Computed values

amorphous SiO2 with 4.1 OH per nm², adsorbed product of the step O-H* + HfCl4 → O-HfCl3* + HCl, coverage 0.69 per nm² | r2SCAN on r2SCAN+rVV10 geometries (remark: one small patch, and a learned potential made the glass; the surface is metastable, as it has a lower form; the product may have lower forms) | ΔVL on adsorption with respect to the adsorbate-free substrate 0.57 eV